Calculated properties

formula & symmetry & system & method & remark & ΔBE(Mo 3d) vs. defect-free bulk [eV] \\
\hline
2H-moly disulfide & #194 & S-site Se (Se$_\text{S}$), 2H polytype, at the measured lattice, charge 0, atom: Mo with 5 S at 2.40 Å and 1 Se at 2.52 Å, 2.5 Å from the defect & PBEsol ΔSCF on r²SCAN geometries & such values missed their lab check, which had only other elements & -0.07 \\